Simulation summary

With GGA-PBEsol, we obtain for a (001) film of PbSe (roughly 9 Å in thickness, outermost Pb sites occupied by Sn) an ionization potential of 4.33 eV.

With HSE06@PBE, we obtain for a (100)-oriented surface of Al3P2As [Imm2] (t_film = 7.8 Å) an ionization potential of 6.10 eV.

With GGA-PBE, we obtain for a (001)-oriented surface of rock-salt SnTe [Fm-3m] (t_film = 9.6 Å) an ionization potential of 4.19 eV.

Calculations on a (100)-oriented surface of In2GaP3 [I-4m2] (t_film = 8.1 Å) with GGA-PBE yield an ionization potential of 5.13 eV.